With HSE06 hybrid DFT, we obtain for AuSc15Ge8Se32 (C2/m, #12) a calculated band gap of 0.34 eV.
With r2SCAN meta-GGA, we obtain for the (210) surface of K3Ca12Bi4Se3I3Br6 (Pm-3n, #223) an E_surf of 0.41 J/m².
Calculations on the (10-1) surface of Pb15ZnS32 (C2, #5) with r2SCAN meta-GGA yield an E_surf of 0.36 J/m².
With GGA-PBEsol, we obtain for La2OsO5 (I4/m) an average volume per atom of 14.8 Å³/atom.
Calculations on a neutral O vacancy (V(O)) in ZnSc4Hf(AsO4)6 (Imm2, #44) (O-rich) with r2SCAN meta-GGA yield a ΔE_f of 2.06 eV.
With r2SCAN+rVV10, we obtain for the (111) surface of potassium oxalate (Pbam, #55) an E_surf of 0.34 J/m².
Calculations on NiAs-type PtSb (slab: large) with r2SCAN meta-GGA (remark: −0.64 eV on another face) yield a CO adsorption energy (r2SCAN) of -0.89 eV.
With HSE06 hybrid DFT, we obtain for CuMgAlS3 (C2221) a calculated minimum vertical gap between the valence and conduction bands of 2.69 eV, a crystal density of 2.92 g cm⁻³ and a ΔE vs. competing phases of 56 meV per atom.
With HSE06 hybrid DFT, we obtain for Hg4ZnTe5 (R3m) a calculated minimum vertical gap between the valence and conduction bands of 0.23 eV and a calculated electronic band gap E_g with SOC included of 0.00 eV.
Calculations on Y4ZrAlSi2 (C2/m, #12) (no spin) with r2SCAN meta-GGA yield an average volume per atom of 24.3 Å³/atom.
With r2SCAN+U, we obtain for Na6BaTi8O20 (R-3, #148) a calculated band gap of 3.81 eV.
With r2SCAN meta-GGA, we obtain for Ca3Hf2O7 (Cmc21, #36) a net spin moment of 0.00 μB per atom.
With r2SCAN meta-GGA, we obtain for ScAsS (P4/nmm, #129) a net spin moment of 0.00 μB per atom.
With r2SCAN meta-GGA, we obtain for Bi2Si4O11 (P1, #1) a crystal density of 3.82 g cm⁻³, a ΔE vs. competing phases of 87 meV per atom and an E_coh per atom of 5.67 eV per atom.
With r2SCAN meta-GGA, we obtain for Lu3YO6 (R3) a formation energy from the elements of -3.82 eV per atom.
With r2SCAN+rVV10, we obtain for Sr3GeO5 (P4/ncc) a crystal density of 5.09 g cm⁻³, a ΔE vs. competing phases of 5 meV per atom and an E_coh per atom of 5.54 eV per atom.
With r2SCAN meta-GGA, we obtain for the (012) surface of Ti4Ge3Si (P21/m, #11) an E_surf of 1.50 J/m².
With r2SCAN meta-GGA, we obtain for the (230) surface of ZnBe3Te4 (Pmn21) an E_surf of 0.35 J/m².
Calculations on orthorhombic Ca3AsN with HSE06 hybrid DFT yield a calculated band gap of 1.68 eV.
With r2SCAN meta-GGA, we obtain for terbium pyrogermanate (Fd-3m, #227) (remark: 4f moments left out) a net spin moment of 0.00 μB per atom.
With r2SCAN+rVV10, we obtain for Co3SbAs2 (Pnma, #62) an average volume per atom of 14.2 Å³/atom.
With r2SCAN meta-GGA, we obtain for PtHfO4 (Cmmm) an average volume per atom of 11.8 Å³/atom.
Calculations on In2HfO5 (Cmcm, #63) with HSE06 hybrid DFT yield a calculated band gap of 4.05 eV.
With r2SCAN meta-GGA, we obtain for Sr2YCu3O6 (P4/mmm, #123) a calculated band gap of 0.47 eV.
Calculations on Ir4CuB3 (I4/mcm, #140) with GGA-PBEsol yield a G of 45 GPa and a Young's modulus E of 129 GPa.
With r2SCANh, we obtain for InTi8Si15O47F (P1, #1) a formation energy from the elements of -3.07 eV per atom.
With r2SCAN meta-GGA, we obtain for InSiO3 (C2/c) a bulk elastic modulus of 116 GPa.
Calculations on MgBeHfO4 (Pnma, #62) with r2SCAN meta-GGA yield a formation energy from the elements of -3.24 eV per atom.
With r2SCAN meta-GGA, we obtain for Nb4TlS2 (I4/mmm, #139) a calculated band gap of 0.00 eV.
With r2SCAN meta-GGA, we obtain for the (0001) surface of Ni27Au14Ge10 (P-3, #147) an E_surf of 0.69 J/m².
With r2SCAN meta-GGA, we obtain for NaY5W12O32 (P2/m, #10) a G of 63 GPa and a Young's modulus E of 165 GPa.
Calculations on Tb2ZnS4 (Pnma, #62) with r2SCAN meta-GGA yield an average volume per atom of 24.2 Å³/atom.